| Compound | Space group | System | Method | Remark | Result |
|---|---|---|---|---|---|
| Ir1 Te2 | #205 | +1.5% uniaxial strain along [111] | PET-MAD-S 1.6 (machine-learned potential) | - | E(ε) − E(0) 1.994 meV atom⁻¹; uniaxial stress σ (positive in tension) 1.864 GPa |
| CdZn3Se3Te | Pmm2 | +3.6% shear strain between [010] and [100] | PET-OMAD-S+D3(BJ) (machine-learned potential) | - | E(ε) − E(0) 1.359 meV atom⁻¹; shear stress 0.491 GPa |
| Cd2STe | P-4m2 | +1% biaxial strain in the (110) plane | DFT-LDA | - | E(ε) − E(0) 0.703 meV atom⁻¹; average in-plane normal stress (+ tensile, − compressive) 0.403 GPa |
| monoclinic NiTi | - | -1.5% biaxial strain in the (010) plane | MEAM (force field) | doubtful: it relaxed to a cell whose proportions differ from the given one's by over 8% | E(ε) − E(0) 3.040 meV atom⁻¹; average in-plane normal stress (+ tensile, − compressive) -2.339 GPa |